DFT results

DFT-HSE06 run on ZrHfMg₂N₄ in #10 finished: B0 = 196 GPa
EAM (force field) run on Mo2Ag2CoAl3 in P4mm finished: B0 = 97 GPa